Relaxed structures from a DFT study of these cases, among others:
- the reaction O(surface) + 2 HCl(g) → 2 Cl(surface) + H2O(g) on initially bare Cu2O(111), after replacing 0.8 O per nm² by 2 Cl each
- the reaction O(surface) + Cl2(g) → 2 Cl(surface) + 1/2 O2(g) on initially bare Cu2O(111), after replacing 0.8 O per nm² by 2 Cl each
- the removal of one surface atom as CuCl(g) on initially bare Cu2O(111), after replacing 0.8 O per nm² by 2 Cl each
- the reaction O(surface) + 2 HCl(g) → 2 Cl(surface) + H2O(g) on initially bare Cu2O(111), after replacing 2.4 O per nm² by 2 Cl each
- the reaction O(surface) + Cl2(g) → 2 Cl(surface) + 1/2 O2(g) on initially bare Cu2O(111), after replacing 2.4 O per nm² by 2 Cl each
- the removal of one surface atom as CuCl(g) on initially bare Cu2O(111), after replacing 2.4 O per nm² by 2 Cl each
- the reaction O(surface) + 2 HCl(g) → 2 Cl(surface) + H2O(g) on initially bare Cu2O(111), after replacing 4.8 O per nm² by 2 Cl each
- the reaction O(surface) + Cl2(g) → 2 Cl(surface) + 1/2 O2(g) on initially bare Cu2O(111), after replacing 4.8 O per nm² by 2 Cl each

They can include metastable forms and reference structures, such as a clean host or a free molecule. Learned potentials proposed many of the starting structures, and made any amorphous part.

The surface at one coverage (Cl2Cu64O31, net moment 2 μB), relaxed in r2SCAN+rVV10 with the first 48 atoms held:
97
Lattice="11.9648 0 0 -5.9824 10.3618 0 0 0 28" pbc="T T F"
O 3.5 1.739 2
O 9.482 1.739 2
O 0.509 6.92 2
O 6.491 6.92 2
Cu -1.04 2.603 2.627
Cu 4.942 2.603 2.627
Cu -4.031 7.784 2.627
Cu 1.951 7.784 2.627
Cu 3.378 0.077 2.687
Cu 9.361 0.077 2.687
Cu 2.124 2.662 2.716
Cu 8.107 2.662 2.716
Cu 0.387 5.258 2.687
Cu 6.369 5.258 2.687
Cu -0.867 7.843 2.716
Cu 5.116 7.843 2.716
O 0.505 3.472 3.111
O 6.487 3.472 3.111
O -2.486 8.653 3.111
O 3.496 8.653 3.111
Cu -2.011 4.684 3.224
Cu 3.971 4.684 3.224
Cu -5.002 9.865 3.224
Cu 0.98 9.865 3.224
O -0.15 0.395 4.472
O 5.833 0.395 4.472
O -3.141 5.576 4.472
O 2.841 5.576 4.472
Cu 0.05 3.676 4.914
Cu 6.032 3.676 4.914
Cu -2.941 8.857 4.914
Cu 3.041 8.857 4.914
Cu 1.334 1.229 5.211
Cu 4.325 1.218 5.158
Cu 7.316 1.229 5.211
Cu 10.307 1.218 5.158
Cu -1.658 6.41 5.211
Cu 1.334 6.399 5.158
Cu 4.325 6.41 5.211
Cu 7.316 6.399 5.158
Cu 2.772 3.872 5.252
Cu 8.754 3.872 5.252
Cu -0.219 9.053 5.252
Cu 5.763 9.053 5.252
O 2.842 2.11 5.836
O 8.824 2.11 5.836
O -0.149 7.291 5.836
O 5.833 7.291 5.836
O -0.285 3.83 6.736
O 5.648 3.835 6.692
O 2.656 9.075 6.726
O -3.083 9.006 6.756
Cu 4.266 9.84 7.281
Cu -0.186 2.087 7.367
Cu 4.146 4.724 7.383
Cu 7.168 4.702 7.38
Cu -4.583 9.851 7.438
Cu 5.69 2.145 7.531
Cu -1.774 4.677 7.474
Cu 1.203 4.686 7.473
Cu -3.164 7.285 7.468
Cu 2.665 7.37 7.48
Cu -1.662 9.943 7.546
Cu 1.199 9.964 7.501
Cu 2.832 2.112 7.673
Cu 8.588 2.144 7.667
Cu -0.198 7.16 7.665
Cu 5.695 7.411 7.651
O -0.163 0.323 7.929
O 8.669 5.544 8.115
O 2.682 5.621 8.124
O 5.755 0.465 8.253
Cu 5.606 5.451 9.271
Cu 10.782 0.52 9.508
O 2.884 2.148 9.517
O 8.327 2.252 9.505
Cu 4.414 3.298 9.524
Cu 6.776 3.345 9.549
O -0.217 7.066 9.503
O 5.589 7.386 9.481
Cu 2.846 0.311 9.633
Cu 1.206 2.869 9.748
Cu -1.772 8.027 9.686
Cu 7.231 8.183 9.698
Cu 10.036 2.865 9.82
Cu -0.282 5.245 9.753
Cu 1.279 8.112 9.761
Cu 4.077 8.389 9.81
Cu 8.446 0.464 9.889
Cu 3.069 5.412 9.938
Cu 8.151 5.458 9.912
O -3.202 8.972 10.207
O -0.354 3.544 10.338
O 2.575 9.137 10.47
Cu 5.567 4.565 11.437
Cl 3.481 5.078 12.02
Cl 7.662 5.116 11.982

The surface at one coverage (Cl6Cu64O29), relaxed in r2SCAN+rVV10 with the first 48 atoms held:
99
Lattice="11.9648 0 0 -5.9824 10.3618 0 0 0 28" pbc="T T F"
O 3.5 1.739 2
O 9.482 1.739 2
O 0.509 6.92 2
O 6.491 6.92 2
Cu -1.04 2.603 2.627
Cu 4.942 2.603 2.627
Cu -4.031 7.784 2.627
Cu 1.951 7.784 2.627
Cu 3.378 0.077 2.687
Cu 9.361 0.077 2.687
Cu 2.124 2.662 2.716
Cu 8.107 2.662 2.716
Cu 0.387 5.258 2.687
Cu 6.369 5.258 2.687
Cu -0.867 7.843 2.716
Cu 5.116 7.843 2.716
O 0.505 3.472 3.111
O 6.487 3.472 3.111
O -2.486 8.653 3.111
O 3.496 8.653 3.111
Cu -2.011 4.684 3.224
Cu 3.971 4.684 3.224
Cu -5.002 9.865 3.224
Cu 0.98 9.865 3.224
O -0.15 0.395 4.472
O 5.833 0.395 4.472
O -3.141 5.576 4.472
O 2.841 5.576 4.472
Cu 0.05 3.676 4.914
Cu 6.032 3.676 4.914
Cu -2.941 8.857 4.914
Cu 3.041 8.857 4.914
Cu 1.334 1.229 5.211
Cu 4.325 1.218 5.158
Cu 7.316 1.229 5.211
Cu 10.307 1.218 5.158
Cu -1.658 6.41 5.211
Cu 1.334 6.399 5.158
Cu 4.325 6.41 5.211
Cu 7.316 6.399 5.158
Cu 2.772 3.872 5.252
Cu 8.754 3.872 5.252
Cu -0.219 9.053 5.252
Cu 5.763 9.053 5.252
O 2.842 2.11 5.836
O 8.824 2.11 5.836
O -0.149 7.291 5.836
O 5.833 7.291 5.836
O -0.185 3.821 6.738
O 5.661 3.8 6.731
O 2.646 9.046 6.687
O -3.228 9.072 6.733
Cu -1.681 4.685 7.404
Cu 7.175 4.664 7.39
Cu 4.239 4.767 7.43
Cu -3.221 7.359 7.432
Cu 4.156 9.877 7.417
Cu -0.231 2.1 7.461
Cu 5.71 2.095 7.473
Cu 1.279 4.7 7.491
Cu 2.719 7.343 7.464
Cu -4.73 9.843 7.513
Cu 1.199 9.927 7.489
Cu -1.775 9.88 7.571
Cu 2.71 1.952 7.656
Cu 8.724 2.135 7.669
Cu 5.761 7.317 7.672
Cu -0.219 7.352 7.672
O 8.726 5.572 7.883
O 11.672 0.334 8.078
O 5.689 0.405 8.247
O 2.76 5.612 8.159
O 2.566 1.802 9.431
Cu 8.732 0.163 9.463
O 8.659 2.103 9.502
O 5.668 7.412 9.495
O -0.206 7.454 9.502
Cu 1.506 8.361 9.502
Cu 3.997 8.375 9.466
Cu -4.513 8.069 9.621
Cu -1.997 8.086 9.609
Cu 1.102 2.82 9.691
Cu -1.733 3.04 9.725
Cu 7.077 3.074 9.719
Cu 5.7 5.548 9.73
Cu 8.462 5.52 9.704
Cu -0.215 5.622 9.708
Cu 2.554 0.064 9.915
Cu 11.232 0.217 9.877
Cu 2.757 6.214 9.915
Cu 6.271 0.16 9.986
O -0.233 3.903 10.214
Cl 5.047 3.56 10.257
Cl -3.231 8.82 11.329
Cu 2.792 9.123 11.535
Cl 7.969 5.277 11.707
Cl 2.818 6.863 11.932
Cl 4.741 10.287 11.915
Cl 0.834 10.23 12.006

The surface at one coverage (Cl12Cu64O26), relaxed in r2SCAN+rVV10 with the first 48 atoms held:
102
Lattice="11.9648 0 0 -5.9824 10.3618 0 0 0 28" pbc="T T F"
O 3.5 1.739 2
O 9.482 1.739 2
O 0.509 6.92 2
O 6.491 6.92 2
Cu -1.04 2.603 2.627
Cu 4.942 2.603 2.627
Cu -4.031 7.784 2.627
Cu 1.951 7.784 2.627
Cu 3.378 0.077 2.687
Cu 9.361 0.077 2.687
Cu 2.124 2.662 2.716
Cu 8.107 2.662 2.716
Cu 0.387 5.258 2.687
Cu 6.369 5.258 2.687
Cu -0.867 7.843 2.716
Cu 5.116 7.843 2.716
O 0.505 3.472 3.111
O 6.487 3.472 3.111
O -2.486 8.653 3.111
O 3.496 8.653 3.111
Cu -2.011 4.684 3.224
Cu 3.971 4.684 3.224
Cu -5.002 9.865 3.224
Cu 0.98 9.865 3.224
O -0.15 0.395 4.472
O 5.833 0.395 4.472
O -3.141 5.576 4.472
O 2.841 5.576 4.472
Cu 0.05 3.676 4.914
Cu 6.032 3.676 4.914
Cu -2.941 8.857 4.914
Cu 3.041 8.857 4.914
Cu 1.334 1.229 5.211
Cu 4.325 1.218 5.158
Cu 7.316 1.229 5.211
Cu 10.307 1.218 5.158
Cu -1.658 6.41 5.211
Cu 1.334 6.399 5.158
Cu 4.325 6.41 5.211
Cu 7.316 6.399 5.158
Cu 2.772 3.872 5.252
Cu 8.754 3.872 5.252
Cu -0.219 9.053 5.252
Cu 5.763 9.053 5.252
O 2.842 2.11 5.836
O 8.824 2.11 5.836
O -0.149 7.291 5.836
O 5.833 7.291 5.836
O 5.67 3.865 6.747
O -3.289 9.059 6.747
O -0.204 3.815 6.768
O 2.768 8.999 6.759
Cu -3.203 7.308 7.347
Cu 5.757 2.124 7.378
Cu -1.696 4.674 7.424
Cu 1.258 4.731 7.445
Cu 7.19 4.713 7.418
Cu -1.773 9.903 7.441
Cu 1.29 9.87 7.442
Cu 4.245 9.895 7.425
Cu -4.769 9.96 7.443
Cu -0.292 2.1 7.461
Cu 4.203 4.776 7.46
Cu 2.711 7.283 7.452
Cu 8.705 2.035 7.635
Cu -0.164 7.37 7.639
Cu 2.644 2.124 7.671
Cu 5.586 7.296 7.669
O 5.762 0.392 8.043
O -3.211 5.565 7.984
O 11.666 0.4 8.191
O 2.7 5.596 8.212
O 8.55 2.033 9.431
O -0.217 7.535 9.434
Cu 2.848 0.222 9.514
Cu 5.897 5.434 9.476
Cl 2.328 2.337 9.748
Cl 5.179 7.51 9.737
Cu 6.97 2.914 9.808
Cu 8.501 5.459 9.804
Cu -1.909 8.188 9.776
Cu 5.462 0.345 9.865
Cu 11.569 0.532 10.048
Cu 10.123 2.832 9.991
Cu 2.522 5.689 10.07
Cu -0.264 5.791 10.074
Cu 1.32 8.197 10.218
Cu 8.598 0.372 10.256
Cl -3.835 8.733 10.455
Cl 5.195 3.707 10.633
Cl -0.31 3.882 11.015
Cl 2.813 9.006 11.486
Cl 4.869 0.389 11.902
Cl 8.08 5.464 11.872
Cu -2.031 6.569 11.884
Cu 6.789 1.356 11.963
Cl 0.036 0.399 12.137
Cu 10.091 1.348 12.161
Cl 2.811 5.378 12.168
Cu 1.024 6.537 12.218
Cl 8.385 2.271 13.062
Cl -0.596 7.61 13.094

The surface at one coverage (Cl18Cu64O23), relaxed in r2SCAN+rVV10 with the first 48 atoms held:
105
Lattice="11.9648 0 0 -5.9824 10.3618 0 0 0 28" pbc="T T F"
O 3.5 1.739 2
O 9.482 1.739 2
O 0.509 6.92 2
O 6.491 6.92 2
Cu -1.04 2.603 2.627
Cu 4.942 2.603 2.627
Cu -4.031 7.784 2.627
Cu 1.951 7.784 2.627
Cu 3.378 0.077 2.687
Cu 9.361 0.077 2.687
Cu 2.124 2.662 2.716
Cu 8.107 2.662 2.716
Cu 0.387 5.258 2.687
Cu 6.369 5.258 2.687
Cu -0.867 7.843 2.716
Cu 5.116 7.843 2.716
O 0.505 3.472 3.111
O 6.487 3.472 3.111
O -2.486 8.653 3.111
O 3.496 8.653 3.111
Cu -2.011 4.684 3.224
Cu 3.971 4.684 3.224
Cu -5.002 9.865 3.224
Cu 0.98 9.865 3.224
O -0.15 0.395 4.472
O 5.833 0.395 4.472
O -3.141 5.576 4.472
O 2.841 5.576 4.472
Cu 0.05 3.676 4.914
Cu 6.032 3.676 4.914
Cu -2.941 8.857 4.914
Cu 3.041 8.857 4.914
Cu 1.334 1.229 5.211
Cu 4.325 1.218 5.158
Cu 7.316 1.229 5.211
Cu 10.307 1.218 5.158
Cu -1.658 6.41 5.211
Cu 1.334 6.399 5.158
Cu 4.325 6.41 5.211
Cu 7.316 6.399 5.158
Cu 2.772 3.872 5.252
Cu 8.754 3.872 5.252
Cu -0.219 9.053 5.252
Cu 5.763 9.053 5.252
O 2.842 2.11 5.836
O 8.824 2.11 5.836
O -0.149 7.291 5.836
O 5.833 7.291 5.836
O -0.282 3.85 6.735
O 5.699 3.864 6.711
O -3.276 9.01 6.737
O 2.732 9.035 6.729
Cu -0.277 2.086 7.341
Cu 5.741 2.109 7.328
Cu 1.246 4.736 7.34
Cu -1.753 9.86 7.329
Cu 7.22 4.717 7.37
Cu -1.773 4.763 7.359
Cu 4.205 4.752 7.367
Cu -3.219 7.264 7.376
Cu -4.762 9.895 7.379
Cu 2.738 7.356 7.51
Cu 1.26 9.866 7.481
Cu 4.203 9.851 7.506
Cu 2.441 2.266 7.637
Cu 8.797 2.117 7.685
Cu -0.204 7.183 7.688
Cu 5.732 7.2 7.672
O 5.701 0.373 7.996
O 11.696 0.371 8.074
O 2.717 5.607 8.077
Cl 8.7 5.566 8.71
Cu 8.707 0.123 9.592
Cl 1.782 2.541 9.632
Cu 1.427 8.318 9.579
Cu 4 8.335 9.612
Cu 6.004 0.327 9.806
Cl 8.83 2.326 9.792
Cl 5.257 3.449 9.765
Cl -0.341 6.992 9.8
Cl 5.782 7.026 9.773
Cu 11.471 0.307 9.904
Cu 2.755 5.832 9.914
Cl -3.283 9.148 10.315
Cu 3.354 3.518 11.152
Cl 2.675 9.001 11.339
Cu 3.53 0.239 11.767
Cl 5.925 0.668 11.89
Cu 5.734 3.091 11.892
Cl 8.595 4.979 11.934
Cl 11.386 0.552 12.001
Cl 2.671 5.625 12.036
Cu -4.449 8.356 12.032
Cu 4.783 5.257 12.728
Cu -2.551 6.755 12.839
Cl 2.912 2.061 12.93
Cl 5.671 7.467 12.998
Cu 1.357 0.349 13.057
Cl -0.96 8.112 13.356
Cu -2.769 9.117 13.915
Cl 5.942 3.798 13.965
Cu 7.914 5.172 14.02
Cu 7.367 7.535 14.494
Cl -4.387 9.852 15.164
Cl 8.058 6.06 15.996
